First-principles data

According to PBEsol, MgCdSe2 (Cm) has a mean atomic volume of 27.1 Å³ per atom.